Crystal & System & Method & Remark & Initial-state Ga 1s binding-energy shift (relative to its element's mean in the defect-free film) [eV] & Initial-state Ga 1s binding-energy shift (relative to the same atom without the defect) [eV] \\
\hline
amorphous InGaZnO4 (cooled at 270 K/ps) & Ga atom (bonded to 5 O; 3.61 Å from the defect) at an O vacancy holding two H (charge 0; as two H on metals; the missing O was bonded to 3 Zn; nearest metals Zn at 1.6 Å, Zn at 2.1 Å, Zn at 2.3 Å, Zn at 3.1 Å and In at 3.7 Å) & r2SCAN meta-GGA & not checked against measurements; a learned potential made the glass; with the core hole its sign may differ & 0.11 & 0.03 \\